First-principles data

cubic antiperovskite Sr$_{3}$BiN(100)/cubic rubidium chloride (100) | r²SCAN+rVV10 with HSE06 band edges | valence offset (film less substrate): 5.08 eV | conduction offset (film less substrate): -0.49 eV
amorphous Si0.7Al0.3O1.85 on 4H-SiC | dielectric-dependent PBE0 (remark: a learned potential made the glass) | calculated insulator gap: 8.938 eV
a-SiO$_{2}$/mostly crystalline HfO$_{2}$ interface with a 50/50 Ta/Tl mixed-oxide layer | r²SCAN with HSE06's opening (remark: a learned potential made the glass) | calculated slab gap: 4.460 eV
hexagonal lanthanum(0001)/hexagonal niobium nitride (10$\bar{1}$1) junction | r²SCAN+rVV10 | work of separation: 2.63 J/m² | shortest distance across: 2.70 Å | contact potential: -0.32 eV